Computed values

According to PBEsol+DMFT, the (110) tetragonal Hf4Pd surface in I4/mmm, #139 (d_slab = 4.5 Å) has a largest lasting moment of a d shell in the paramagnet of 0.000 μB, a largest instantaneous moment of a d shell of 0.819 μB and a mass enhancement of the quasiparticles of 1.004.